First-principles data

dehydroxylated α-quartz SiO<sub>2</sub>(0001) with a siloxane-bridge termination, band of the antisymmetric C-H stretch of CH3 bonded to Si (6 modes per cell) at the reacting site after the step SiMe3(NMe2) → SiMe3* + NMe2*, cell area 1.4 nm² / PBEsol (remark: not checked against measurements; the product may have lower forms) / integrated IR absorption intensity per cell, polarised along the surface normal 9.5 km/mol